DFT (LDA) gives Sc<sub>4</sub>AuAg<sub>2</sub>In (space group R-3m) a density of states within about 0.2 eV of the Fermi level of 0.949 states/eV per atom.
DFT-HSE06 gives Co<sub>3</sub>Ni<sub>3</sub>Sn<sub>2</sub> (space group Pm) a density of states within about 0.2 eV of the Fermi level of 0.288 states/eV per atom, a spin polarisation near the Fermi level of -4.74 % and a largest spin moment on one atom of 1.878 μB.